Calculated properties

## monoclinic HfO2 in #14, Ta_Hf–N_i complex, in its lowest form at each charge
DFT (r2SCAN) results
remark: the pair may not be bound; not checked against measurements
ε(+2/0) − E_v: 1.41 eV
pressure coefficient of ε(+2/0) − E_V: 21 meV/GPa
pressure derivative of the (+2/0) level depth below the conduction-band minimum: -16 meV/GPa

## Al4Sb3As in #215, Cl_Sb, an ordered alloy
r²SCAN+rVV10 with HSE06 band edges results
remark: spin-orbit coupling matters here, and is left out
ε(+2/0) − E_v: 0.69 eV
E_c − ε(+2/0): 0.73 eV

## sphalerite-type CdTe, Gd_Cd
DD-RSH-CAM + a hydrogenic model with r²SCAN's band mass results
remark: spin-orbit coupling matters here, and is left out; this method missed its lab check; 4f levels left out
ε(+1/0) − E_v: 1.95 eV
E_c − ε(+1/0): 0.01 eV

## alpha-quartz SiO2, Ge_Si–V_O complex, net spin 1 μB at charge -1 and 0 μB at charge -2
hybrid DFT (HSE06) results
remark: the same atoms are lower as another defect
ε(−1/−2) − E_v: 7.29 eV
E_c − ε(−1/−2): 0.53 eV

## indium aluminum arsenide (InAl3As4) in #215, K_In, an ordered alloy
DD-RSH-CAM results
remark: not converged with the cell's size; a charge may not be stable
ε(+2/+1) − E_v: 0.00 eV
E_c − ε(+2/+1): 2.25 eV

## galena (PbS) in #225, Al_Pb
HSE06 + a hydrogenic model with r²SCAN's band mass results
remark: spin-orbit coupling matters here, and is left out; this method missed its lab check
ε(+1/0) − E_v: 0.80 eV
E_c − ε(+1/0): 0.00 eV

## Si2CN4 in Aea2, interstitial Ti
DD-RSH-CAM results
remark: a lower state may be missing; less sure for a partly filled d or f shell; a charge may not be stable; this method missed its lab check
ε(0/−1) − E_v: 4.95 eV
E_c − ε(0/−1): 2.50 eV
ε(−1/−2) − E_v: 5.08 eV
E_c − ε(−1/−2): 2.38 eV

## alpha-GaN, In_Ga–V_Ga complex, net spin 3 μB at charge 0 and 2 μB at charge -1
DFT (r2SCAN) results
remark: the spin is unsure; this method missed its lab check
ε(0/−1) − E_v: 0.90 eV
E_c − ε(0/−1): 1.46 eV

## zinc-blende SiC, Be_Si, net spin 2 μB at charge 0 and 1 μB at charge -1
HISS results
remark: the spin is unsure; this method missed its lab check
ε(0/−1) − E_v: 0.66 eV
E_c − ε(0/−1): 2.09 eV
measured: SiC (6H, P63mc): defect level above the valence band = 0.42 eV (for Be, acceptor, shallow Be centres at Si site); SiC (phase not stated): defect level above the valence band = 0.6 eV (for Be, acceptor, simplified-model analysis, Hall measurements)

## gallium aluminum nitride (GaAl7N8) in #8, Gd_Ga, an ordered alloy
hybrid DFT (HSE06) results
remark: the host's gap may be too narrow; 4f levels left out
ε(+1/0) − E_v: 0.24 eV
E_c − ε(+1/0): 4.98 eV

## ZrSiO4 in #141, F_O–La_Zr complex, in its lowest form at each charge
DD-r²SCAN results
remark: not checked against measurements
ε(+1/0) − E_v: 0.84 eV
pressure coefficient of ε(+1/0) − E_V: -7 meV/GPa
pressure derivative of the (+1/0) level depth below the conduction-band minimum: 34 meV/GPa

## orthorhombic Sb2Se3 in Pnma, interstitial W
DD-RSH-CAM results
remark: a lower state may be missing; spin-orbit coupling matters here, and is left out; less sure for a partly filled d or f shell; a charge may not be stable; this method missed its lab check
ε(+5/+4) − E_v: 0.42 eV
E_c − ε(+5/+4): 0.95 eV
ε(+4/+3) − E_v: 0.45 eV
E_c − ε(+4/+3): 0.92 eV
ε(−1/−2) − E_v: 1.09 eV
E_c − ε(−1/−2): 0.28 eV

## an extra Co atom in hydrogenated amorphous silicon carbonitride (SiCN:H) with 21% H, mean over cells' lowest sites
HSE06 on r²SCAN geometries results
remark: not checked against measurements; the glass is a bond-switching model; the guest binds to a flaw of the glass in some cells; inside a band
ε(+3/+2) − E_v: -0.17 eV

## cubic Sc2O3 in Ia-3, Rh on Sc's site, on the 8a site with 6 O neighbours at a mean 2.12 Å
r²SCAN with HSE06 band edges results
remark: less sure for a partly filled d or f shell; the carriers may be the host's own; a charge may not be stable; the host's gap may be too narrow
ε(+3/+2) − E_v: 0.49 eV
E_c − ε(+3/+2): 5.20 eV

## Ta3N5 in Cmcm, Ir on Ta's site, on the 8f site with 6 N neighbours at a mean 2.09 Å
r²SCAN with HSE06 band edges results
remark: spin-orbit coupling matters here, and is left out; less sure for a partly filled d or f shell; a charge may not be stable
ε(0/−1) − E_v: 1.01 eV
E_c − ε(0/−1): 1.26 eV

## Ni adatom on freestanding monolayer 1T-HfS2
hybrid DFT (HSE06) results
remark: a charge is only barely stable; such values missed their lab check
ε(+2/+1) − E_v: 0.13 eV
E_c − ε(+2/+1): 2.05 eV
ε(+2/+1) − E_vac: -6.92 eV

## rutile GeO2 in #136, N_i
r²SCAN with HSE06 band edges results
remark: a lower state may be missing; the host's gap may be too narrow
ε(+3/+1) − E_v: 1.48 eV
E_c − ε(+3/+1): 2.28 eV

## α-TeO2 in #92, Zn_i
hybrid DFT (HSE06) results
remark: a lower state may be missing; the host's gap may be too narrow; this method missed its lab check
ε(0/−2) − E_v: 2.96 eV
E_c − ε(0/−2): 1.24 eV

## magnesium zinc selenide (MgZn7Se8) in #216, Sb_Se, an ordered alloy, on the 16e site with 4 Zn neighbours at a mean 2.47 Å
DD-RSH-CAM results
remark: a charge may not be stable; this method missed its lab check
ε(+3/+2) − E_v: 0.32 eV
E_c − ε(+3/+2): 2.88 eV
ε(+2/+1) − E_v: 0.45 eV
E_c − ε(+2/+1): 2.75 eV

## c-Si, Se_Si–Se_Si complex, in its lowest form at each charge
hybrid DFT (HSE06) results
ε(+2/+1) − E_v: 0.75 eV
pressure coefficient of ε(+2/+1) − E_V: -9 meV/GPa
pressure derivative of the (+2/+1) level depth below the conduction-band minimum: -8 meV/GPa

## zinc-blende ZnS in F-43m, Na on Zn's site next to a vacancy of S, in its lowest form at each charge
DD-r²SCAN results
remark: not checked against measurements
ε(+1/−1) − E_v: 2.21 eV
pressure coefficient of ε(+1/-1) − E_V: -103 meV/GPa
pressure derivative of the (+1/-1) level depth below the conduction-band minimum: 165 meV/GPa

## rhombohedral perovskite LaAlO3, Sr_La–H_i complex, in its lowest form at each charge
DD-r²SCAN results
remark: not checked against measurements
ε(+1/0) − E_v: 0.54 eV

## P-on-S substitutional defect in unsupported monolayer 2H-MoS2 subjected to 2% equibiaxial compression
r²SCAN+rVV10 results
remark: such values missed their lab check
ε(0/−1) − E_v: 0.50 eV
E_c − ε(0/−1): 1.52 eV
ε(0/-1) − E_vac: -5.60 eV

## I adatom on a freestanding 2H-MoSe2 monolayer
rev-vdW-DF2 results
remark: such values missed their lab check
ε(+1/0) − E_v: -0.17 eV
E_c − ε(+1/0): 1.66 eV
ε(+1/0) − E_vac: -5.70 eV
ε(0/−1) − E_v: 0.80 eV
E_c − ε(0/−1): 0.69 eV
ε(0/-1) − E_vac: -4.73 eV

## gallium aluminum arsenide (Ga7AlAs8) in #216, Ta_i, an ordered alloy
r²SCAN with HSE06 band edges results
remark: a lower state may be missing; spin-orbit coupling matters here, and is left out; less sure for a partly filled d or f shell
ε(+2/+1) − E_v: 0.77 eV
E_c − ε(+2/+1): 0.72 eV
ε(+1/0) − E_v: 1.20 eV
E_c − ε(+1/0): 0.28 eV

## ferroelectric LiTaO3 in R3c, Ni on Ta's site
r²SCAN with HSE06 band edges results
remark: less sure for a partly filled d or f shell; a charge may not be stable; the host's gap is unsure; this method missed its lab check
ε(−1/−2) − E_v: 2.25 eV
E_c − ε(−1/−2): 3.19 eV
ε(−2/−3) − E_v: 2.34 eV
E_c − ε(−2/−3): 3.10 eV

## Ga3AlP4 in P-43m, Re on Al's site, an ordered alloy
DD-RSH-CAM results
remark: spin-orbit coupling matters here, and is left out; less sure for a partly filled d or f shell; a charge may not be stable
ε(+2/+1) − E_v: 0.16 eV
E_c − ε(+2/+1): 2.22 eV

## single La atom inserted into an amorphous SiCN:H network with 21 at.% H, mean over cells' lowest sites
DFT (r2SCAN) results
remark: not checked against measurements; the glass is a bond-switching model; the guest binds to a flaw of the glass in some cells; inside a band
ε(+3/+1) − E_v: -0.08 eV

## cubic AlAs, Al_As, net spin 2 μB at charge 0 and 1 μB at charge -1
DD-r²SCAN results
ε(0/−1) − E_v: 1.28 eV
E_c − ε(0/−1): 1.07 eV

## Se interstitial defect inside an unsupported 2H-WSe2 monolayer with 4% in-plane biaxial tensile strain
rev-vdW-DF2 results
remark: the same atoms are lower as another defect; such values missed their lab check
ε(+1/0) − E_v: 0.32 eV
E_c − ε(+1/0): 0.77 eV

## Ca adatom on a freestanding 2H-WS2 monolayer
dielectric-dependent range-separated hybrid r²SCAN results
remark: such values missed their lab check
ε(+2/+1) − E_v: 0.94 eV
E_c − ε(+2/+1): 1.99 eV
ε(+2/+1) − E_vac: -5.49 eV

## HfZrO4 in Cmmm, Cu on Zr's site
r²SCAN with HSE06 band edges results
remark: less sure for a partly filled d or f shell; a charge may not be stable; the carriers may be the host's own; the host's gap may be too narrow; this method missed its lab check
ε(+3/+2) − E_v: 0.16 eV
E_c − ε(+3/+2): 5.13 eV